DFT results

Compound, Space group, Functional, Result
Co₂SrSbF₈, "P-1, #2", r2SCAN+U, elastic constant (C11) 96.9 GPa; elastic constant (C12) 44.0 GPa; elastic constant (C13) 52.6 GPa; elastic constant (C22) 113 GPa; elastic constant (C23) 36.4 GPa; elastic constant (C33) 100 GPa
β-FeSO₄, -, r2SCAN+U, elastic constant (C11) 168 GPa; elastic constant (C12) 60.3 GPa; elastic constant (C13) 65.8 GPa; elastic constant (C22) 101 GPa; elastic constant (C23) 42.2 GPa; elastic constant (C33) 114 GPa
Sn2AsTe, R-3m, r2SCAN+rVV10, elastic constant (C11) 86.4 GPa; elastic constant (C12) 43.5 GPa; elastic constant (C13) 47.1 GPa; elastic constant (C33) 85.9 GPa; elastic constant (C44) 28.7 GPa; elastic constant (C14) 11.0 GPa
ReBa₂KN₄, "P2₁, #4", r2SCAN, elastic constant (C44) 29.5 GPa; elastic constant (C55) 22.7 GPa; elastic constant (C66) 7.2 GPa; elastic constant (C15) 5.2 GPa; elastic constant (C25) -12.0 GPa; elastic constant (C35) -8.9 GPa
CuEuOSe, "P4/nmm, #129", r2SCAN, elastic constant (C11) 136 GPa; elastic constant (C12) 38.0 GPa; elastic constant (C13) 35.3 GPa; elastic constant (C33) 73.7 GPa; elastic constant (C44) 22.1 GPa; elastic constant (C66) 41.8 GPa
bertrandite (Be₄Si₂O₉H₂), -, r2SCAN, elastic constant (C11) 227 GPa; elastic constant (C12) 7.3 GPa; elastic constant (C13) 25.0 GPa; elastic constant (C22) 143 GPa; elastic constant (C23) 13.4 GPa; elastic constant (C33) 240 GPa
CrPS₄, "P-1, #2", r2SCAN+rVV10, elastic constant (C44) 9.6 GPa; elastic constant (C55) 9.2 GPa; elastic constant (C66) 7.7 GPa; elastic constant (C14) -0.1 GPa; elastic constant (C15) -4.3 GPa; elastic constant (C16) 3.9 GPa
AlGaAu₂Sr, "P4/nmm, #129", r2SCAN, elastic constant (C11) 121 GPa; elastic constant (C12) 38.0 GPa; elastic constant (C13) 71.7 GPa; elastic constant (C33) 105 GPa; elastic constant (C44) 26.3 GPa; elastic constant (C66) 20.4 GPa
AlSrB₃O₇, "Cmme, #67", r2SCAN, elastic constant (C44) 140 GPa; elastic constant (C55) 107 GPa; elastic constant (C66) 127 GPa
Ir₃LaBa₄O₁₂, "C2/m, #12", r2SCAN, elastic constant (C44) 26.8 GPa; elastic constant (C55) 35.2 GPa; elastic constant (C66) 33.7 GPa; elastic constant (C15) 19.8 GPa; elastic constant (C25) -0.9 GPa; elastic constant (C35) -8.9 GPa
Zn₁₁Gd₃, "Immm, #71", r2SCAN, elastic constant (C11) 159 GPa; elastic constant (C12) 71.0 GPa; elastic constant (C13) 28.8 GPa; elastic constant (C22) 100 GPa; elastic constant (C23) 69.2 GPa; elastic constant (C33) 143 GPa
C₁₂H₆MnN₂O₄, "C2/c, #15", r2SCAN+rVV10, elastic constant (C44) 3.2 GPa; elastic constant (C55) 3.9 GPa; elastic constant (C66) 24.5 GPa; elastic constant (C15) -1.6 GPa; elastic constant (C25) -0.7 GPa; elastic constant (C35) -3.9 GPa
Mn₂Sr₂OSe₂F₂, "I4/mmm, #139", r2SCAN, elastic constant (C11) 139 GPa; elastic constant (C12) 60.2 GPa; elastic constant (C13) 45.6 GPa; elastic constant (C33) 76.6 GPa; elastic constant (C44) 39.6 GPa; elastic constant (C66) 46.6 GPa
Tl₃Ca₇N₂, "Cmmm, #65", r2SCAN, elastic constant (C44) 39.6 GPa; elastic constant (C55) 43.2 GPa; elastic constant (C66) 39.8 GPa
Na₂S₅, "Pnma, #62", r2SCAN, elastic constant (C44) 14.1 GPa; elastic constant (C55) 9.9 GPa; elastic constant (C66) 10.6 GPa
AlCu, "P6/mmm, #191", r2SCAN, elastic constant (C11) 212 GPa; elastic constant (C12) 104 GPa; elastic constant (C13) 40.2 GPa; elastic constant (C33) 248 GPa; elastic constant (C44) 51.3 GPa